First-principles data

## ScBiO$_{4}$ (Cmmm)
BLYP results
volume: 14.2 Å³ per atom

## PtCo$_{2}$CuRuAl$_{5}$ (Cm), +1.5% uniaxial strain along [010]
SevenNet-l3i5 (machine-learned potential) results
volume: 14.2 Å³ per atom

## Y$_{3}$Tl (Pm$\bar{3}$m), +0.75% biaxial strain in the (111) plane
SevenNet-0 (machine-learned potential) results
volume: 29.3 Å³ per atom

## Ta5Mn4Ni (P4/mmm)
MACE-MPA-0 (machine-learned potential) results
volume: 14.3 Å³ per atom

## Cu5CoAl4 (P4/mmm)
BEEF-vdW results
volume: 13.1 Å³ per atom

## Au$_{2}$Ag$_{2}$Sn (C2/c)
r²SCAN results
volume: 18.6 Å³ per atom

## Ag$_{9}$Cu (P4/m), +3% biaxial strain in the (100) plane
EAM (force field) results
volume: 17.0 Å³ per atom

## TaWCo2 (P21/m)
GGA-PBEsol results
volume: 13.3 Å³ per atom

## Zr2MgN (Cmcm)
N12 results
volume: 17.0 Å³ per atom

## AuCu3-type YSn$_{3}$
GGA-PBEsol results
volume: 25.0 Å³ per atom

## Cs$_{2}$Zn$_{3}$Cd$_{5}$P$_{2}$As$_{4}$ (Fmm2)
r²SCAN results
volume: 25.7 Å³ per atom

## Au$_{2}$SnSb$_{2}$ (R$\bar{3}$m), -1.5% biaxial strain in the (0001) plane
DFT-LDA results
volume: 22.8 Å³ per atom

## rhombohedral sodium silver aluminum chloride NaAg2AlCl6 (R3), under biaxial strain of +0.8% in the (10-10) plane
GGA-PBEsol results
volume: 22.0 Å³ per atom

## PbCdSn$_{2}$Se$_{4}$ (P2/m)
r²SCAN results
volume: 26.8 Å³ per atom

## PbGeAs$_{2}$ (I$\bar{4}$2d)
r²SCAN results
volume: 26.5 Å³ per atom

## Ca4ZnPb2 (R-3m)
HSE results
volume: 31.9 Å³ per atom